Computed values

| crystal | symmetry | case | method | result |
|---|---|---|---|---|
| cubic In3(PO4)2 | I-43d | - | hybrid DFT (HSE06) | total magnetic moment per atom 0.00 Bohr magnetons per atom |
| tetragonal Ca5Bi3O | I4/mcm | (112) facet | DFT (r2SCAN) | E_surf 0.62 J m-2 |